Computed values

[ωB97M-V/C-PCM//B3LYP-D4] aqueous H2O2 with HCl oxidizing the Si-Si bond of the Si native-oxide model cluster SiH(OSiH3)(SiH3)-SiH3, one-step oxidation by 1 molar preassociated etchant with 3 added explicit waters (remark: this method missed its lab check): Gibbs free energy barrier at 25 °C (largest rise from the reactants or any preceding minimum) = 119.1 kJ/mol, log10 k (Eyring, per bond, k in s⁻¹, 25 °C, 1 M preassociated etchant) = -8.1
[ωB97M-V/SMD//B3LYP-D4] aqueous hydrolysis of the silicon–nitrogen bond by H2O in silicon nitride modeled as the Si(OH)3-NHSiH3 cluster, associative pathway in pure water, 4 extra explicit H2O (remark: this method missed its lab check; ωB97M-V's Si-N barriers are far below those from measured etch rates): Gibbs free energy barrier at 25 °C (largest rise from the reactants or any preceding minimum) = 87.9 kJ/mol, common logarithm of the transition-state theory (TST) rate per bond per second in pure water at 25 °C = -2.6